Simulation summary

CsCaTmBr6 in No. 149 by HSE06 hybrid DFT (remark: 4f levels left out) => calculated band gap 6.09 eV
C11H14N2O in No. 15 by HSE06 hybrid DFT => calculated band gap 5.12 eV
BaHgZnF6 in No. 149 by HSE06 hybrid DFT => calculated band gap 4.97 eV
Hf2Pd2Sn in No. 127 by r2SCAN meta-GGA => calculated band gap 0.00 eV
Mg6NiCrO8 in P4/mmm by HSE06 hybrid DFT => calculated band gap 0.00 eV
BaGeSe2 in No. 26 by HSE06 hybrid DFT => calculated band gap 1.32 eV
HfTi4Se8 in No. 166 by HSE06 hybrid DFT => calculated band gap 0.00 eV
Rb2Li2TiS4 in No. 132 by r2SCAN+rVV10 => calculated band gap 2.54 eV
PuMg2Bi2 in No. 164 by HSE06 hybrid DFT => calculated band gap 0.00 eV
Li2CdGeBr6 in R3 by HSE06 hybrid DFT => calculated band gap 3.41 eV
AgBi2SnS5 in No. 36 by r2SCAN+rVV10 => calculated band gap 0.00 eV
RbPO3 in No. 14 by HSE06 hybrid DFT => calculated band gap 7.14 eV
KCoZnH6 in No. 149 by HSE06 hybrid DFT => calculated band gap 3.23 eV
GdBi3O4Br4 in No. 99 by HSE06 hybrid DFT => calculated band gap 2.92 eV
SrLaON in No. 160 by HSE06 hybrid DFT => calculated band gap 2.68 eV
C12H9N3O2S in No. 2 by HSE06 hybrid DFT => calculated band gap 3.85 eV